First-principles data

We ran r²SCAN on Cu located at the Σ5 (001) twist grain boundary of bcc Mo (substituting on the most open Mo site, one solute atom per 0.99 nm²) (remark: this method missed its lab check) and found that its segregation energy from a substitutional site in bulk Mo (negative if bound) is -0.47 eV.